Relaxed structures from a DFT study of As on N's site at the threading mixed (a+c) dislocation in AlN (P63mc)

They can include metastable forms and reference structures, such as a clean host or a free molecule. Learned potentials proposed many of the starting structures, and made any amorphous part.

The defect in the dipole's cell (Al336AsN335, charge +2), relaxed in r2SCAN:
672
Lattice="18.421 -18.8895 1.8583 18.7425 18.8895 -2.6399 0 0 9.9566" pbc="T T T"
N 13.592 11.731 -1.668
N 22.902 11.658 -1.535
Al 27.481 7.243 -1.421
N 16.729 11.739 -1.42
N 19.846 11.696 -1.396
Al 25.938 9.861 -1.274
N 18.528 14.417 -1.177
N 21.586 14.377 -1.249
N 15.44 14.508 -1.173
Al 26.061 4.588 -1.059
Al 24.432 7.214 -1.088
Al 13.521 9.88 -1.144
Al 15.12 7.179 -0.996
Al 22.881 9.874 -0.995
Al 24.471 12.525 -1.012
Al 23.028 4.527 -0.856
Al 18.265 7.205 -0.88
Al 21.368 7.202 -0.911
Al 16.671 9.902 -0.914
Al 19.799 9.89 -0.873
N 20.422 17.101 -0.921
N 17.354 17.162 -0.853
Al 27.896 2.041 -0.773
Al 16.835 4.505 -0.804
Al 19.954 4.517 -0.779
Al 15.193 12.641 -0.835
Al 21.426 12.57 -0.797
Al 24.829 1.873 -0.699
Al 18.335 12.594 -0.741
Al 34.532 1.013 -0.56
Al 31.433 1.242 -0.589
Al 18.673 1.817 -0.595
Al 21.755 1.825 -0.625
Al 29.575 -0.472 -0.505
Al 17.074 15.343 -0.472
Al 20.124 15.289 -0.521
Al 26.585 -0.736 -0.436
N 31.856 4.667 -0.32
Al 18.958 18.023 -0.199
Al 28.372 -3.254 -0.131
Al 9.448 0.451 -0.067
Al 33.411 3.716 -0.072
N 7.1 4.413 -0.012
Al 6.567 0.781 0.07
Al 3.517 0.873 0.094
Al 13.175 -3.684 0.223
N 28.96 4.66 0.31
N 8.834 7.093 0.288
Al 5.437 3.538 0.399
N 10.406 9.899 0.424
N 10.374 4.266 0.471
N 27.427 7.26 0.457
Al 30.409 -6.302 0.577
N 8.722 -4.665 0.63
Al 8.625 3.426 0.604
N 11.966 7.107 0.647
N 25.893 9.888 0.61
Al 11.765 -6.371 0.699
Al 30.529 3.925 0.723
Al 7.191 6.2 0.694
N 7.175 -7.273 0.79
N 26.046 4.563 0.821
N 24.409 7.215 0.798
N 13.535 9.913 0.772
Al 29.004 6.422 0.871
N 15.132 7.179 0.916
N 22.85 9.892 0.897
N 24.414 12.566 0.874
Al 10.254 -9.017 0.967
Al 10.276 -3.87 0.992
N 13.678 4.406 0.957
N 23.039 4.511 1.036
Al 10.36 6.109 1.034
N 18.271 7.205 1.023
N 21.364 7.202 0.984
Al 27.467 9.017 1.032
N 16.671 9.919 0.994
N 19.783 9.905 1.026
N 32.756 -1.494 1.099
N 27.952 1.959 1.11
N 16.855 4.489 1.103
N 19.971 4.505 1.121
N 21.381 12.601 1.099
N 15.184 12.666 1.066
Al 8.747 -6.412 1.199
N 5.834 -4.574 1.177
N 24.87 1.829 1.202
Al 11.937 8.946 1.189
N 18.301 12.621 1.162
N 34.547 1.062 1.344
N 31.471 1.356 1.3
N 12.504 1.609 1.323
N 15.605 1.76 1.302
N 18.698 1.799 1.307
N 21.785 1.804 1.275
Al 25.976 6.353 1.297
Al 32.532 -3.277 1.41
N 29.581 -0.52 1.364
Al 27.608 3.751 1.377
Al 13.559 6.242 1.415
Al 24.41 8.989 1.369
Al 13.583 11.713 1.376
N 20.044 15.325 1.377
N 16.954 15.358 1.427
N 7.804 -1.968 1.505
N 17.43 -0.919 1.549
N 20.509 -0.906 1.502
N 23.585 -0.894 1.473
N 26.649 -0.822 1.456
Al 12.162 3.432 1.536
Al 22.927 6.308 1.537
Al 15.096 8.99 1.477
N 4.745 -1.833 1.628
N 11.322 -1.333 1.628
N 14.349 -0.997 1.623
Al 24.606 3.64 1.625
Al 16.722 6.3 1.6
Al 19.843 6.307 1.634
Al 18.236 9 1.601
Al 21.34 8.987 1.562
Al 22.922 11.652 1.555
N 22.329 -14.386 1.722
N 19.213 -14.336 1.747
Al 7.396 -3.748 1.734
N 19.226 -3.614 1.727
N 22.315 -3.614 1.689
N 25.43 -3.584 1.721
Al 15.322 3.575 1.71
Al 21.544 3.612 1.737
Al 16.729 11.704 1.654
Al 19.852 11.679 1.684
N 18.883 18.056 1.697
N 20.928 -6.318 1.846
N 16.164 -3.636 1.846
N 28.599 -3.463 1.758
Al 34.358 -0.739 1.754
Al 31.332 -0.491 1.849
N 9.419 0.485 1.794
Al 18.45 3.609 1.765
N 33.384 3.792 1.797
Al 21.573 14.355 1.837
N 16.152 -14.272 1.904
N 20.931 -11.686 1.87
N 24.079 -11.737 1.922
N 19.424 -8.994 1.944
N 22.543 -9.021 1.912
N 17.834 -6.311 1.941
N 24.051 -6.321 1.866
Al 23.364 0.926 1.907
Al 26.476 1.019 1.856
Al 29.615 1.445 1.938
Al 15.352 14.433 1.859
Al 18.5 14.383 1.902
Al 18.87 -17.967 2.002
N 17.832 -11.646 1.972
N 25.688 -9.03 2.026
N 27.206 -6.273 2.021
Al 4.421 -3.641 2.005
N 6.573 0.822 1.958
Al 14.127 0.829 2
N 3.531 0.9 1.991
Al 17.192 0.895 1.975
Al 20.274 0.907 1.951
N 16.336 -8.984 2.119
N 13.148 -3.76 2.089
Al 22.077 -1.795 2.144
Al 25.165 -1.749 2.134
Al 28.286 -1.604 2.113
Al 33.066 2.013 2.086
Al 20.741 -15.29 2.236
N 14.761 -11.613 2.24
N 14.772 -6.344 2.17
Al 19.002 -1.803 2.183
Al 11.178 0.518 2.175
Al 17.333 17.129 2.22
Al 20.399 17.077 2.156
Al 17.672 -15.244 2.326
Al 20.787 -4.508 2.343
Al 23.887 -4.499 2.341
Al 15.94 -1.827 2.267
Al 9.496 -1.496 2.338
Al 6.363 -1.015 2.294
N 5.46 3.574 2.306
Al 22.472 -12.616 2.425
N 13.262 -8.974 2.436
Al 17.725 -4.509 2.432
Al 27.057 -4.42 2.401
Al 12.9 -1.971 2.387
Al 3.275 -0.919 2.372
Al 19.373 -12.576 2.457
Al 20.974 -9.903 2.499
Al 24.093 -9.935 2.535
Al 19.392 -7.201 2.504
Al 22.487 -7.215 2.461
Al 25.619 -7.203 2.548
N 30.431 -6.164 2.501
N 8.648 3.441 2.499
N 30.401 3.701 2.487
Al 16.316 -12.531 2.645
Al 17.894 -9.878 2.61
N 11.712 -6.341 2.577
Al 14.712 -4.554 2.639
N 7.218 6.219 2.603
N 11.72 -11.596 2.654
Al 27.23 -9.967 2.723
Al 16.336 -7.205 2.677
Al 8.206 1.594 2.658
Al 5.129 1.745 2.676
Al 2.056 1.81 2.697
N 28.951 6.373 2.749
N 10.202 -8.994 2.847
Al 28.754 -7.162 2.811
N 10.145 -3.653 2.763
Al 31.955 4.61 2.803
Al 14.834 -9.854 2.869
N 27.421 8.988 2.914
Al 13.289 -12.478 3.026
Al 13.292 -7.208 2.998
N 10.414 6.118 2.956
N 8.688 -6.357 3.077
Al 11.703 -4.553 3.094
Al 7.102 4.369 3.051
N 11.968 8.948 3.108
Al 30.562 -4.394 3.199
N 32.231 -3.455 3.226
N 27.519 3.668 3.243
N 25.927 6.315 3.183
Al 11.785 -9.849 3.254
N 13.585 6.237 3.325
N 24.372 8.97 3.257
N 13.576 11.742 3.282
Al 10.263 -7.245 3.443
N 12.139 3.447 3.426
Al 29.068 4.638 3.42
N 22.888 6.284 3.431
Al 8.795 7.064 3.35
N 15.106 9.003 3.388
N 22.9 11.658 3.443
N 24.547 3.598 3.514
N 16.716 6.295 3.504
N 19.817 6.294 3.533
N 18.227 9.01 3.503
N 21.317 8.983 3.458
Al 10.34 9.842 3.496
N 7.288 -3.659 3.599
N 34.258 -0.765 3.64
N 15.299 3.559 3.616
N 21.5 3.582 3.635
Al 10.408 4.279 3.553
Al 27.478 7.248 3.558
N 16.719 11.742 3.564
N 19.843 11.695 3.583
Al 8.842 -4.622 3.75
N 31.314 -0.571 3.725
N 18.417 3.587 3.668
Al 11.943 7.099 3.707
Al 25.936 9.862 3.704
N 21.582 14.376 3.73
N 23.322 0.887 3.808
N 26.434 0.968 3.756
N 29.562 1.32 3.826
Al 13.509 9.889 3.841
N 18.517 14.41 3.801
N 15.364 14.502 3.783
N 18.881 -17.942 3.903
Al 7.224 -7.253 3.889
N 4.338 -3.593 3.895
N 14.1 0.796 3.895
N 17.158 0.863 3.874
N 20.234 0.874 3.852
Al 26.06 4.587 3.919
Al 24.431 7.214 3.89
N 22.041 -1.83 4.044
N 25.132 -1.791 4.034
N 28.231 -1.678 4.011
N 11.156 0.551 4.049
N 33.04 2.043 3.966
Al 13.653 4.441 4.019
Al 15.117 7.181 3.984
Al 22.88 9.874 3.984
Al 24.469 12.525 3.966
N 20.755 -15.265 4.138
N 18.962 -1.837 4.081
Al 32.668 -1.654 4.146
Al 23.029 4.525 4.122
Al 18.264 7.206 4.099
Al 21.368 7.201 4.067
Al 16.668 9.903 4.064
Al 19.798 9.889 4.105
Al 15.167 12.632 4.133
N 20.415 17.1 4.056
N 17.341 17.153 4.122
N 17.675 -15.214 4.221
N 20.753 -4.533 4.241
N 23.857 -4.526 4.243
N 15.898 -1.866 4.162
N 9.435 -1.383 4.239
N 6.297 -0.958 4.196
Al 27.905 2.036 4.208
Al 16.834 4.506 4.174
Al 19.955 4.516 4.2
Al 18.33 12.59 4.24
Al 21.424 12.569 4.182
N 22.483 -12.594 4.327
Al 5.849 -4.596 4.277
N 17.681 -4.539 4.324
N 26.997 -4.461 4.316
N 12.879 -2.027 4.264
N 3.206 -0.873 4.271
Al 24.835 1.865 4.278
N 19.37 -12.558 4.353
N 20.969 -9.896 4.398
N 24.104 -9.929 4.442
N 19.366 -7.212 4.399
N 22.477 -7.224 4.364
Al 34.52 1.002 4.411
Al 31.429 1.223 4.382
Al 12.504 1.672 4.394
Al 15.587 1.788 4.378
Al 18.673 1.817 4.383
Al 21.757 1.824 4.352
N 16.296 -12.51 4.531
N 17.871 -9.873 4.502
N 25.626 -7.217 4.461
N 14.648 -4.591 4.522
Al 26.609 -0.773 4.525
Al 29.57 -0.492 4.479
N 8.152 1.663 4.549
Al 17.066 15.337 4.492
Al 20.121 15.288 4.456
Al 17.412 -17.014 4.632
N 27.251 -9.981 4.638
N 16.292 -7.22 4.566
Al 7.751 -2.043 4.606
Al 17.41 -0.896 4.627
Al 20.481 -0.886 4.58
Al 23.551 -0.866 4.552
N 2.002 1.848 4.595
N 5.082 1.794 4.574
N 28.76 -7.224 4.709
Al 4.717 -1.864 4.708
Al 11.294 -1.213 4.725
Al 14.335 -0.956 4.7
N 31.882 4.691 4.665
Al 19.255 -14.362 4.83
Al 22.352 -14.415 4.797
N 14.793 -9.864 4.754
Al 19.205 -3.596 4.806
Al 22.275 -3.595 4.763
Al 25.357 -3.556 4.776
Al 18.951 18.02 4.779
N 13.241 -12.505 4.904
Al 20.944 -11.697 4.949
N 13.233 -7.237 4.881
Al 20.911 -6.305 4.924
Al 24.013 -6.309 4.94
Al 16.161 -3.61 4.932
Al 28.395 -3.384 4.879
Al 9.448 0.451 4.911
Al 33.415 3.712 4.907
Al 16.215 -14.3 4.997
Al 24.069 -11.753 4.991
Al 19.431 -8.99 5.026
Al 22.53 -9.021 4.987
Al 17.835 -6.297 5.026
N 11.616 -4.634 4.96
N 30.098 -4.457 5.025
Al 6.566 0.781 5.048
N 7.099 4.413 4.967
Al 17.868 -11.655 5.06
N 11.736 -9.875 5.135
Al 25.654 -9.041 5.09
Al 27.14 -6.263 5.078
Al 3.515 0.873 5.072
Al 16.363 -8.978 5.208
Al 13.175 -3.684 5.202
Al 14.817 -11.627 5.332
N 10.202 -7.277 5.321
Al 14.793 -6.322 5.265
N 28.951 4.682 5.28
N 8.831 7.093 5.268
Al 30.313 -6.391 5.391
Al 5.436 3.538 5.378
N 10.375 4.267 5.45
N 27.425 7.268 5.437
N 10.387 9.897 5.414
Al 13.307 -8.982 5.531
N 8.721 -4.664 5.609
Al 8.625 3.427 5.582
N 11.965 7.113 5.624
N 25.892 9.891 5.589
Al 11.764 -6.37 5.677
Al 30.529 3.971 5.664
Al 7.19 6.199 5.674
Al 11.781 -11.617 5.753
N 7.173 -7.272 5.768
N 26.043 4.569 5.798
N 24.407 7.218 5.776
N 13.516 9.954 5.754
Al 10.253 -9.015 5.945
N 13.678 4.409 5.935
Al 29.003 6.436 5.851
N 15.126 7.19 5.894
N 22.849 9.893 5.875
N 24.413 12.567 5.853
Al 10.275 -3.87 5.97
N 23.036 4.514 6.014
Al 10.359 6.111 6.012
N 18.268 7.208 6.001
N 21.362 7.204 5.962
Al 27.466 9.022 6.011
N 16.667 9.922 5.97
N 19.78 9.906 6.004
N 15.159 12.683 6.044
N 32.687 -1.583 6.071
N 27.964 1.973 6.091
N 16.853 4.493 6.081
N 19.97 4.507 6.099
N 18.293 12.622 6.142
N 21.378 12.601 6.078
Al 8.746 -6.411 6.177
N 5.832 -4.574 6.155
N 24.863 1.841 6.175
Al 11.933 8.954 6.166
N 29.563 -0.547 6.341
N 34.537 1.042 6.312
N 31.482 1.326 6.275
N 12.503 1.61 6.301
N 15.604 1.761 6.28
N 18.696 1.801 6.285
N 21.781 1.807 6.252
Al 25.974 6.358 6.275
Al 24.409 8.99 6.348
N 23.569 -0.886 6.449
N 26.61 -0.792 6.412
Al 27.609 3.764 6.351
Al 13.558 6.246 6.394
Al 13.515 11.78 6.36
N 20.048 15.326 6.353
N 16.963 15.362 6.387
N 17.351 -16.99 6.527
Al 32.572 -3.324 6.508
N 7.803 -1.967 6.483
N 17.427 -0.918 6.527
N 20.502 -0.903 6.48
Al 12.161 3.433 6.514
Al 22.925 6.31 6.516
Al 15.085 9.007 6.452
Al 21.338 8.988 6.541
Al 22.921 11.653 6.533
N 4.743 -1.833 6.607
N 11.322 -1.332 6.606
N 14.348 -0.996 6.601
Al 24.603 3.648 6.601
Al 16.718 6.305 6.577
Al 19.841 6.308 6.612
Al 18.233 9.002 6.579
Al 16.715 11.702 6.628
N 22.329 -14.386 6.701
N 19.213 -14.336 6.726
Al 7.395 -3.748 6.713
N 19.219 -3.613 6.705
N 22.294 -3.61 6.666
N 25.367 -3.572 6.684
Al 34.334 -0.76 6.709
Al 15.321 3.576 6.688
Al 18.448 3.61 6.743
Al 21.542 3.615 6.715
Al 19.848 11.679 6.663
N 18.89 18.057 6.674
N 20.931 -11.687 6.849
N 20.925 -6.317 6.826
N 24.044 -6.318 6.848
N 16.162 -3.635 6.824
N 28.35 -3.377 6.779
Al 31.302 -0.499 6.831
N 9.418 0.486 6.772
Al 26.469 1.041 6.821
N 33.386 3.776 6.777
Al 21.575 14.355 6.816
N 16.155 -14.272 6.882
N 24.079 -11.737 6.9
N 19.424 -8.994 6.923
N 22.542 -9.021 6.891
N 17.833 -6.31 6.92
Al 29.821 -4.433 6.922
N 6.573 0.822 6.937
Al 20.271 0.909 6.929
Al 23.36 0.933 6.884
Al 29.656 1.546 6.94
Al 15.418 14.412 6.897
Al 18.509 14.386 6.88
Al 18.867 -17.969 6.981
N 17.833 -11.646 6.951
N 25.686 -9.029 7.003
N 27.189 -6.245 6.997
Al 4.419 -3.641 6.983
Al 14.127 0.83 6.978
N 3.53 0.9 6.969
Al 17.191 0.896 6.953
N 16.337 -8.982 7.097
N 14.772 -6.343 7.148
N 13.147 -3.76 7.067
Al 22.067 -1.792 7.121
Al 25.14 -1.734 7.106
Al 28.205 -1.523 7.098
Al 33.069 1.996 7.061
Al 20.403 17.078 7.135
Al 20.741 -15.291 7.215
N 14.768 -11.606 7.217
Al 15.938 -1.827 7.245
Al 18.998 -1.802 7.162
Al 11.178 0.519 7.153
Al 17.34 17.137 7.2
Al 17.672 -15.247 7.304
N 30.317 -6.191 7.303
Al 20.776 -4.508 7.323
Al 23.851 -4.494 7.319
Al 9.495 -1.495 7.316
Al 6.362 -1.014 7.273
N 5.46 3.576 7.285
Al 19.373 -12.577 7.436
Al 22.472 -12.617 7.403
N 13.264 -8.972 7.415
Al 22.483 -7.216 7.441
Al 17.722 -4.508 7.411
Al 26.904 -4.41 7.418
Al 12.899 -1.971 7.365
Al 3.272 -0.919 7.35
N 30.392 3.664 7.421
Al 20.974 -9.904 7.478
Al 24.091 -9.935 7.513
Al 19.39 -7.202 7.482
Al 25.612 -7.205 7.526
N 8.648 3.443 7.477
Al 16.317 -12.531 7.623
N 11.723 -11.592 7.633
Al 17.894 -9.878 7.588
N 11.712 -6.34 7.555
Al 14.711 -4.554 7.617
Al 8.205 1.594 7.637
N 7.222 6.225 7.583
Al 27.223 -9.969 7.709
Al 16.336 -7.204 7.656
N 10.145 -3.653 7.741
Al 5.128 1.746 7.654
Al 2.054 1.809 7.675
N 28.957 6.361 7.73
Al 14.836 -9.85 7.848
N 10.202 -8.992 7.825
Al 28.745 -7.164 7.799
Al 31.949 4.585 7.773
N 10.416 6.121 7.934
N 27.423 8.984 7.893
Al 13.298 -12.463 8.007
Al 13.292 -7.206 7.977
Al 7.103 4.373 8.03
N 8.688 -6.356 8.056
Al 11.702 -4.552 8.072
N 11.977 8.948 8.082
Al 11.786 -9.845 8.232
N 27.521 3.674 8.219
N 25.927 6.316 8.161
N 24.373 8.971 8.236
N 13.586 6.237 8.304
Al 8.802 7.073 8.33
Al 10.262 -7.243 8.421
N 32.283 -3.421 8.35
N 12.139 3.448 8.404
Al 29.078 4.624 8.405
N 22.888 6.285 8.409
N 15.115 8.998 8.361
N 21.318 8.984 8.436
N 24.546 3.603 8.492
Al 10.408 4.281 8.531
N 16.718 6.293 8.481
N 19.818 6.294 8.511
N 18.229 9.009 8.481
Al 10.37 9.872 8.474
N 7.288 -3.659 8.577
N 34.281 -0.744 8.595
N 15.299 3.559 8.594
N 18.417 3.586 8.646
N 21.499 3.583 8.614
Al 8.842 -4.622 8.728
N 31.318 -0.545 8.701
N 26.42 0.988 8.726
Al 11.945 7.101 8.685
N 20.233 0.875 8.83
N 23.319 0.891 8.786
N 29.572 1.351 8.818
N 18.878 -17.946 8.88
Al 7.223 -7.252 8.867
N 4.339 -3.593 8.873
N 14.099 0.797 8.873
N 17.158 0.863 8.852
N 33.048 2.044 8.946
N 22.04 -1.829 9.023
N 25.128 -1.78 9.012
N 28.181 -1.572 8.98
N 11.156 0.551 9.027
Al 13.653 4.441 8.997
N 20.754 -15.266 9.117
N 15.898 -1.867 9.14
N 18.962 -1.837 9.06
N 17.673 -15.22 9.198
N 20.756 -4.532 9.221
N 23.866 -4.519 9.226
N 12.879 -2.027 9.243
Al 32.706 -1.557 9.17
N 9.435 -1.382 9.217
N 6.298 -0.957 9.174
N 3.208 -0.873 9.249
N 19.37 -12.559 9.331
N 22.485 -12.592 9.306
N 22.485 -7.221 9.343
Al 5.849 -4.596 9.255
N 17.682 -4.539 9.303
N 27.01 -4.426 9.316
N 20.971 -9.895 9.377
N 24.111 -9.923 9.421
N 19.369 -7.212 9.378
N 25.654 -7.202 9.439
Al 12.504 1.672 9.372
Al 15.587 1.788 9.356
N 16.294 -12.515 9.509
N 17.871 -9.875 9.48
N 16.292 -7.222 9.544
N 14.649 -4.592 9.501
Al 23.546 -0.863 9.532
N 8.152 1.663 9.527
Al 17.406 -17.023 9.606
N 27.267 -9.96 9.624
Al 7.752 -2.042 9.584
Al 17.41 -0.896 9.606
Al 20.48 -0.886 9.56
N 2.004 1.849 9.572
N 5.083 1.794 9.552
N 14.792 -9.87 9.734
N 28.846 -7.139 9.725
As 30.794 -3.908 9.696
Al 22.277 -3.593 9.745
Al 4.719 -1.864 9.686
Al 11.294 -1.213 9.703
Al 14.335 -0.956 9.678
Al 19.253 -14.365 9.808
Al 22.352 -14.413 9.776
Al 19.206 -3.596 9.786
Al 25.355 -3.539 9.781
N 13.238 -12.521 9.885
Al 20.944 -11.697 9.927
N 13.233 -7.239 9.86
Al 20.914 -6.306 9.903
Al 24.025 -6.306 9.918
N 11.616 -4.634 9.939
Al 16.161 -3.61 9.911
Al 16.213 -14.306 9.975
Al 17.866 -11.658 10.037
Al 24.072 -11.749 9.97
Al 19.432 -8.991 10.005
Al 22.533 -9.019 9.966
Al 17.836 -6.298 10.004
N 11.737 -9.88 10.113
Al 25.664 -9.03 10.073
Al 27.173 -6.239 10.075
Al 16.362 -8.981 10.187
Al 14.793 -6.323 10.243
Al 14.814 -11.635 10.313
N 10.203 -7.279 10.299
Al 13.306 -8.984 10.51
Al 11.782 -11.621 10.733
N 17.356 -16.987 11.502
